Calculated properties

Within r²SCAN, an O atom (bonded to 1 In, 2 Ga and 1 Zn; 2.74 Å from the defect) at interstitial H (charge +1; as a hydroxyl; nearest metals Ga at 2.5 Å, Ga at 2.5 Å, In at 2.7 Å, In at 2.7 Å and In at 3.0 Å) in amorphous InGaZnO4 (cooled at 3 K/ps) (remark: not checked against measurements; a learned potential made the glass; without the cell's charged background, about 0.2 eV higher per unit of positive charge; with the core hole its sign may differ) is found to have an initial-state O 1s binding energy relative to the average for oxygen in the defect-free film of 0.13 eV and an O 1s binding energy shift without final-state effects, relative to the same atom in the absence of the defect of 0.16 eV.